Computed values

Compound & Space group & System & Functional & Remark & Result \\
\hline
monoclinic tantalum ditelluride & C2/m & - & optB88-vdW & - & near-Fermi-level density of states (DOS, window half-width ≈ 0.4 eV) 0.451 states/eV per atom \\
MgV4O8 & F-43m & - & DFT (PBE) & - & near-Fermi-level density of states (DOS, window half-width ≈ 0.4 eV) 0.476 states/eV per atom; spin polarization around the Fermi energy 59.48 %; max. atomic spin moment ms 1.303 Bohr magnetons \\
Mo2Ga5 & P4/mbm & +1.8% shear strain between [100] and [001] & optB88-vdW & - & near-Fermi-level density of states (DOS, window half-width ≈ 0.4 eV) 0.499 states/eV per atom \\
Ba2Fe4S3Se3 & Amm2 & +1.5% shear strain between [010] and [001] & r2SCAN meta-GGA & doubtful & near-Fermi-level density of states (DOS, window half-width ≈ 0.4 eV) 0.535 states/eV per atom \\
Ti2WMoS8 & P3m1 & - & rev-vdW-DF2 & - & near-Fermi-level density of states (DOS, window half-width ≈ 0.4 eV) 0.198 states/eV per atom \\
Ge4TeS3Se4 & P3m1 & on the lattice of Pt4TeS3Se4 & SCAN & - & near-Fermi-level density of states (DOS, window half-width ≈ 0.4 eV) 0.374 states/eV per atom \\
Ti2TaCo3 & Cm & - & r2SCAN meta-GGA & - & near-Fermi-level density of states (DOS, window half-width ≈ 0.4 eV) 0.877 states/eV per atom \\
Ni3CdGe4O8 & Pm & - & DFT (PBE) & not the ground state & near-Fermi-level density of states (DOS, window half-width ≈ 0.4 eV) 0.311 states/eV per atom; spin polarization around the Fermi energy -65.54 %; max. atomic spin moment ms 1.490 Bohr magnetons \\
Ru5Si3 & Pbam & +1.2% uniaxial strain along [001] & DFT-LDA & - & near-Fermi-level density of states (DOS, window half-width ≈ 0.4 eV) 0.713 states/eV per atom; total energy per atom referenced to zero strain 1.909 meV per atom; stress along the uniaxial loading direction (positive for tension) 3.892 GPa \\
TiAlNb5Ru7 & Amm2 & - & DFT (PBE) & - & near-Fermi-level density of states (DOS, window half-width ≈ 0.4 eV) 0.740 states/eV per atom \\
NbTi3O8 & C2/m & +1.5% biaxial strain in the (001) plane, other dimensions held & DFT (PBE) & doubtful & near-Fermi-level density of states (DOS, window half-width ≈ 0.4 eV) 0.362 states/eV per atom; spin polarization around the Fermi energy 33.76 % \\
tungsten diphosphide & Pa-3 & - & r2SCAN meta-GGA & - & near-Fermi-level density of states (DOS, window half-width ≈ 0.4 eV) 1.230 states/eV per atom; energy relative to the C2/m phase 761.4 meV per atom \\
Ge3Si3C2 & Pmm2 & +2.4% biaxial strain in the (001) plane & DFT (PBEsol) & - & near-Fermi-level density of states (DOS, window half-width ≈ 0.4 eV) 0.137 states/eV per atom; average in-plane stress (σxx + σyy)/2 (tensile > 0) 4.140 GPa \\
Re4SeTe7 & P3m1 & - & DFT-LDA & - & near-Fermi-level density of states (DOS, window half-width ≈ 0.4 eV) 0.849 states/eV per atom \\
ZrTi3Si4 & Cc & -0.75% biaxial strain in the (001) plane & DFT (PBE) & - & near-Fermi-level density of states (DOS, window half-width ≈ 0.4 eV) 0.400 states/eV per atom; total energy per atom referenced to zero strain 1.767 meV per atom; average in-plane stress (σxx + σyy)/2 (tensile > 0) -2.416 GPa \\
Ta3SnS6 & P63/mcm & +2% biaxial strain in the (11-20) plane, other dimensions held & DFT (PBE) & - & near-Fermi-level density of states (DOS, window half-width ≈ 0.4 eV) 0.258 states/eV per atom \\
Pd2Ni6Ge7Si & Pm & -1% biaxial strain in the (001) plane & AM05 & - & near-Fermi-level density of states (DOS, window half-width ≈ 0.4 eV) 0.321 states/eV per atom \\
IrMn & P4/mmm & +2.4% biaxial strain in the (001) plane, other dimensions held & DFT-LDA & - & near-Fermi-level density of states (DOS, window half-width ≈ 0.4 eV) 1.036 states/eV per atom; max. atomic spin moment ms 1.777 Bohr magnetons; total energy per atom referenced to zero strain 28.23 meV per atom; average in-plane stress (σxx + σyy)/2 (tensile > 0) 14.48 GPa \\
MnFeNi2 & Cmmm & +2.4% biaxial strain in the (100) plane & DFT (PBEsol) & - & near-Fermi-level density of states (DOS, window half-width ≈ 0.4 eV) 1.050 states/eV per atom; max. atomic spin moment ms 2.915 Bohr magnetons; total energy per atom referenced to zero strain 15.64 meV per atom; average in-plane stress (σxx + σyy)/2 (tensile > 0) 9.290 GPa \\
W2Mo2SeTe7 & Pm & +6.75% shear strain between [010] and [001] & DFT-LDA & - & near-Fermi-level density of states (DOS, window half-width ≈ 0.4 eV) 0.315 states/eV per atom \\
W2Mo2GeSi7 & P4mm & -2.4% biaxial strain in the (001) plane & DFT (PBEsol) & - & near-Fermi-level density of states (DOS, window half-width ≈ 0.4 eV) 0.142 states/eV per atom \\
HfNb2TiO8 & Pm & at 8 GPa & AM05 & - & near-Fermi-level density of states (DOS, window half-width ≈ 0.4 eV) 0.429 states/eV per atom \\
RuCoPtSi6 & P-3m1 & P-3m1 order with 33% unlike pairs & revPBE & - & near-Fermi-level density of states (DOS, window half-width ≈ 0.4 eV) 0.340 states/eV per atom \\
BaNbO3 & P63/mmc & - & DFT (PBEsol) & - & near-Fermi-level density of states (DOS, window half-width ≈ 0.4 eV) 0.221 states/eV per atom \\
HfNbSi2C4 & P3m1 & - & optB88-vdW & - & near-Fermi-level density of states (DOS, window half-width ≈ 0.4 eV) 0.273 states/eV per atom \\
Co3NiSi8 & R-3m & -1% uniaxial strain along [11-20] & DFT (PBE) & - & near-Fermi-level density of states (DOS, window half-width ≈ 0.4 eV) 0.276 states/eV per atom; total energy per atom referenced to zero strain 0.787 meV per atom; stress along the uniaxial loading direction (positive for tension) -1.868 GPa \\
Sc4Mn7Al & P-3m1 & -3% uniaxial strain along [11-20], other dimensions held & r2SCAN meta-GGA & - & near-Fermi-level density of states (DOS, window half-width ≈ 0.4 eV) 0.980 states/eV per atom; total energy per atom referenced to zero strain 10.48 meV per atom; stress along the uniaxial loading direction (positive for tension) -7.885 GPa \\
TiTe2 & Fd-3m & - & DFT (PBE) & - & near-Fermi-level density of states (DOS, window half-width ≈ 0.4 eV) 0.480 states/eV per atom \\
VNbO4 & P-421m & spins ferromagnetic & AM05 & - & near-Fermi-level density of states (DOS, window half-width ≈ 0.4 eV) 0.405 states/eV per atom; spin polarization around the Fermi energy 82.45 %; max. atomic spin moment ms 1.329 Bohr magnetons \\
HfTi2VO8 & Pmmm & - & DFT (PBE) & doubtful & near-Fermi-level density of states (DOS, window half-width ≈ 0.4 eV) 0.246 states/eV per atom; spin polarization around the Fermi energy 91.60 % \\
Nb4S5Se3 & P3m1 & - & rev-vdW-DF2 & doubtful & near-Fermi-level density of states (DOS, window half-width ≈ 0.4 eV) 0.700 states/eV per atom \\
PdNiSi2 & Pmm2 & - & DFT (PBE) & - & near-Fermi-level density of states (DOS, window half-width ≈ 0.4 eV) 0.284 states/eV per atom \\